Calculated properties

When a (311)-oriented cubic Cd1 Tb2 Te4 surface (Fd-3m) is calculated with r2SCAN, the surface energy σ is 0.49 J/m2.